First-principles data

r2SCAN run on Ag₄Li₂S₃ (I-42m) finished: theoretical band gap Eg = 1.8 eV
r2SCAN+U run on CrRuCl6 (P2/c) finished: theoretical band gap Eg = 0.6 eV
HSE06 run on TlMn₂AsTe (Cmcm) finished: theoretical band gap Eg = 1.3 eV
HSEsol run on ZnCu₂S₂ (P-3m1) finished: theoretical band gap Eg = 1.4 eV
PBE run on RbSnBi (P63mc) finished: theoretical band gap Eg = 0.1 eV
HSE06 run on CdI2-type vanadium(II) iodide (P-3m1) finished: theoretical band gap Eg = 3.8 eV
r2SCANh run on potassium aurate(III) (Pmmm) finished: theoretical band gap Eg = 2.5 eV
r2SCAN+rVV10 run on K3YCl6 (Fm-3m) finished: theoretical band gap Eg = 5.3 eV
r2SCAN run on YGe₃ (Cmcm) finished: theoretical band gap Eg = 0.0 eV
r2SCAN+U run on Na2VIO7 (P-1) finished: theoretical band gap Eg = 2.7 eV
evGW0 run on rock-salt rubidium chloride (Fm-3m) finished: theoretical band gap Eg = 8.7 eV; vs experiment: band gap 8.2 eV (NaCl type)
r2SCAN+D4 run on MoNICl₂ (P-1) finished: theoretical band gap Eg = 1.0 eV
PBE run on lithium calcium germanate (Pmn2₁) finished: theoretical band gap Eg = 4.0 eV
r2SCAN+U run on Cr₂ScK₄F₁₂ (Fdd2) finished: theoretical band gap Eg = 1.7 eV
r2SCAN run on MnGdB₂ (Pnma) finished: theoretical band gap Eg = 0.0 eV
r2SCAN run on Fe₃Cu₃Sr₂O₈ (P-3) finished: theoretical band gap Eg = 1.3 eV
HSE06 run on LiRhF4 (P21/c) finished: theoretical band gap Eg = 3.2 eV
DD-r2SCANH with spin-orbit coupling run on IrCsS₂ (R-3m) finished: theoretical band gap Eg = 2.3 eV
PBE run on FeHfSb (F-43m) finished: theoretical band gap Eg = 0.0 eV
r2SCAN run on Ga₂NiHf₆ (P-62m) finished: theoretical band gap Eg = 0.0 eV
r2SCANh run on LuSBr (Cmcm) finished: theoretical band gap Eg = 4.0 eV
r2SCAN run on chromium monogermanide (Pnma), no spin finished: theoretical band gap Eg = 0.0 eV
HSE06 run on LiLaGe (Pnma) finished: theoretical band gap Eg = 0.0 eV
PBE0 run on KMg(CO3)(HCO3)·H2O (P21/c) finished: theoretical band gap Eg = 7.5 eV